First-principles data

Within DFT-PBEsol, monoclinic Li2LuYSe4 [P2/m] is found to have a heat of formation of -1.69 eV atom⁻¹.
tetragonal TiCu2Pt2 [I4/mmm] was studied in DFT-HSE06, where its heat of formation equals -0.33 eV atom⁻¹.
BiPSe2I2 [Pm] was studied in RPA@r2SCAN, where its heat of formation equals -0.27 eV atom⁻¹.
Within PET-OMat-S (machine-learned potential), rhombohedral KTlBa2Br6 [R3] is found to have a heat of formation of -1.97 eV atom⁻¹.